According to r2SCAN+rVV10, HgSbS3 (P-1) has a calculated band gap of 1.40 eV. At the Boltzmann equation in PET-MAD, on a structure that the potential relaxed and DFT didn't level, Rb2LiCoF6 (P-3m1) (temperature: 300) shows a share of the lattice thermal conductivity that is tunnelling between modes at 300 K by the Boltzmann equation in a learned potential of 11 %, a share of the heat-carrying phonons' scattering that is by four-phonon collisions at 300 K by the Boltzmann equation in a learned potential of 16 % and a free path beyond which half of the heat is carried at 300 K by the Boltzmann equation in a learned potential of 6.5 nm. At the r2SCAN+rVV10 level, Li2ZnCl4 (Pmn21) shows a bulk modulus of 17 GPa. According to isotropic Eliashberg theory in PBEsol, Hf1 Sb1 (P2_13, #198) has a superconducting temperature by isotropic Eliashberg theory of 0.0 K. At the r2SCAN+rVV10 level, Cl2 Pb1 Sn1 (R-3m, #166) shows a density of 3.93 g/cm³, an energy above competing phases of 518 meV/atom, a cohesive energy of 2.88 eV/atom and a states at Fermi level of 0.07 per eV per atom. At the r2SCAN, of the electrons alone level, Al2 Li1 Te4 Tl1 (I422, #97) shows a birefringence of 0.097 and a refractive index of 2.947. According to r2SCAN, from the optical spectrum, Mo1 Ru1 Ti2 (Fm-3m, #225) has a plasma energy of the free electrons of 7.14 eV. At the DFT-r2SCAN level, eta-carbide W3Mn3C shows a net moment of 0.44 μB/atom. At the a learned potential, harmonic, on a structure that the potential relaxed and DFT didn't level, Ta2Be2Ge (P4/mbm) (element: Ge) shows a lowest optical phonon at Γ (negative if imaginary) by a learned potential of -46 cm⁻¹, a highest phonon at Γ without the LO shift by a learned potential of 745 cm⁻¹, a lowest phonon among the waves that double the cell (negative if imaginary) by a learned potential of 37 cm⁻¹, a most imaginary phonon (negative, or 0 if there is none) by a learned potential of -46 cm⁻¹ and a top of the phonon spectrum by a learned potential of 745 cm⁻¹. At the DFT-PBEsol level, Sr3Ag2O4Cl2 (I4/mmm) shows a product of λ and the phonons' mean square energy of 372 meV² and a logarithmic mean energy of the phonons that couple of 29.4 meV. According to Boltzmann equation in r2SCAN+rVV10, As2 K2 Sn1 (Ibam, #72) (temperature: 300) has a mean lattice thermal conductivity at 300 K by the Boltzmann equation in r2SCAN of 0.84 W/(m K), a lattice thermal conductivity in its worst direction at 300 K by the Boltzmann equation in r2SCAN of 0.58 W/(m K), a ratio of the best direction's lattice thermal conductivity to the worst's at 300 K by the Boltzmann equation in r2SCAN of 2.02, a mean width of the phonons, as a share of their frequency, in r2SCAN with dispersion forces at 300 K of 5.4 % and a share of the lattice thermal conductivity that is tunnelling between modes in r2SCAN with dispersion forces at 300 K of 14 %. According to DFT-r2SCAN, Al2 Ra1 S4 (I422, #97) has an energy of formation of -1.70 eV/atom. At the r2SCAN with independent particles and r2SCAN's gap, where absorption reaches 1 per μm level, As1 Ga1 O1 Sr1 (P6_3mc, #186) shows a photon energy at which absorption reaches 1 per μm of 1.79 eV. According to the Bethe-Salpeter equation (on r2SCAN's bands), Ge1 K2 O9 Si3 (P6_3/m, #176) (gap: G0W0) has a binding energy of the lowest singlet exciton by the Bethe-Salpeter equation of 0.973 eV, a height of the first bright exciton above the lowest singlet of 303 meV, a separation of the lowest singlet from the first that isn't dark of 303 meV, a total oscillator strength of the first bright exciton of 0.29 per nm³, a best-polarised oscillator strength of the first bright exciton of 0.9 per nm³ and a height of the lowest singlet exciton above the lowest triplet of 233.8 meV. At the DFT-r2SCAN level, Be1 S4 Sc2 (P-3m1, #164) shows an energy of formation of -1.81 eV/atom. At the r2SCAN, from the optical spectrum level, Ca1 Cu2 Sr1 (P6_3mc, #186) shows a plasma energy of the free electrons of 4.25 eV. At the evGW0 from r2SCAN level, Ga2 Mg1 Te4 (I-4, #82) shows a least direct gap by evGW0 of 2.93 eV. According to DFT-r2SCAN, Ac2IrTl4In4 (P4/mmm) has a volume of 27.5 Å³/atom. According to r2SCAN+rVV10, sodium antimony hexafluoride (R-3, #148) has a lowest optical vibration at Γ of 100 cm⁻¹ and a highest vibration at Γ, with the longitudinal shift of 700 cm⁻¹. According to DFT-r2SCAN, Lu3BeB5 (P-62m) has a density of 9.25 g/cm³, an energy above competing phases of 48 meV/atom, a cohesive energy of 5.92 eV/atom and a states at Fermi level of 0.30 per eV per atom. At the DFT-r2SCAN level, Li2BaCdP2 (P3m1) shows an energy of formation of -0.88 eV/atom. According to r2SCAN+rVV10, Bi1 Br1 I1 K1 Sr1 (P4/nmm, #129) has a net moment of 0.00 μB/atom. At the a constant relaxation time in r2SCAN with spin-orbit coupling level, Hg4 Se1 Te3 (P-43m, #215) (temperature: 300, doping: 20) shows a Seebeck coefficient with 10²⁰ electrons per cm³ at 300 K from the bands alone of -37 μV/K and a Seebeck coefficient with 10²⁰ holes per cm³ at 300 K from the bands alone of 90 μV/K. At the r2SCAN+rVV10 level, Ca1 Se4 Y2 (P2/m, #10) shows an energy of formation of -2.22 eV/atom.